r2SCAN+D3(BJ) predicts that the (100) surface plane of Al2BP3 (space group Imm2) (9.0 Å film) has an E_vac − E_CBM of 4.58 eV. DFT-HSE06 gives Ba2P7Br (space group P21/m) a computed largest eigenvalue gap in the neighborhood of the Fermi level of 2.368 eV and a computed energy gap between occupied and unoccupied states of 2.368 eV. DFT-r2SCAN gives the (11-20) surface plane of CoCuAl3 (space group R3m) (5.5 Å film) (remark: doubtful) a γ_surf of 1.24 J m-2. DFT-PBEsol predicts that Cd substituting for Ag (next to 9 Ag and 3 Co) in CoAg (space group P-6m2) (1 in 27) has a DOS near EF (about ±0.4 eV) of 0.789 states/eV per atom, a spin polarisation in the vicinity of the Fermi level of -56.37 %, a total magnetic moment per cell of 46.06 Bohr magnetons and a maximum atom-resolved spin moment of 1.799 Bohr magnetons.